First-principles data

At the DFT-PBEsol level, tetragonal SnAl2ZnN4 (I-4, tetragonal) shows a lowest ω_opt(Γ) (< 0 if imaginary) of 166.9 cm^-1, a mean electronic dielectric constant ε∞ of 5.833, a static refractive index n(0) averaged over directions of 2.415 and an extraordinary minus ordinary refractive index of -0.013.